compound  case  method  remark  change in E_ads with respect to the pristine surface (positive = less strongly bound) [eV]
OH* on C6H6-precovered Mo(110), 1.7 C6H6 nm⁻²  surface cell area 1.75 nm²  RPBE//rev-vdW-DF2  the same calculation in rev-vdW-DF2 missed its lab check on clean surfaces; the clean surface's cell may differ in width  0.22
Ru(PhEt)(chd) adsorbed on Ru(10-15) precovered with 11.8 H per nm²  1.69 nm² cell, PhEt: ethylbenzene, chd: 1,3-cyclohexadiene  r²SCAN+rVV10//rev-vdW-DF2  the same calculation in rev-vdW-DF2 missed its lab check on clean surfaces; an adsorbate's ring lies on the surface, and has nearly left its metal; a bond is so stretched that an adsorbate may be little more than its pieces; an adsorbed state may be short-lived  1.74
Cu(acac)2 adsorbed on Al-terminated θ-CuAl2(001) precovered with 3.8 CH3 per nm²  1.83 nm² cell, acac: acetylacetonate  RPBE//rev-vdW-DF2  the same calculation in rev-vdW-DF2 missed its lab check on clean surfaces; the surface itself rearranges; an adsorbed state may be short-lived; it may split as it lands; the search may have missed a lower arrangement of the layer; the clean surface was searched harder than the layer  1.05
SiH2Cl2/Si-terminated NbSi2(10-12) with an Cl precoverage of 9.1 nm⁻²  surface cell area 1.53 nm²  RPBE//rev-vdW-DF2  the same calculation in rev-vdW-DF2 missed its lab check on clean surfaces; the surface itself rearranges; the layer rearranges into a lower form than its reference; an adsorbed state may be short-lived; it may split as it lands; the layer has a lower arrangement that the search missed; the search may have missed a lower arrangement of the layer; may include a further rebuilding of the surface; it binds differently on the clean surface  0.21